Simulation summary

crystal; space group; case; functional; shortest carbon-tungsten distance [Å]; distance from C to the nearest ideal W lattice site (vacant) [Å]
wolfram (W); Pm-3n, cubic; vacancy-trapped carbon, the lowest of the inequivalent W sites, C next to 6 W; r²SCAN; 2.19; 1.20